Calculated properties

| compound | space group | functional | calculated smallest direct band-gap energy E_g,dir [eV] | calculated E_g (with SOC) [eV] | calculated smallest direct gap including spin–orbit coupling (SOC) [eV] |
|---|---|---|---|---|---|
| AuTaF6 | R-3 | DFT-HSE06 | 3.96 | 3.28 | 3.49 |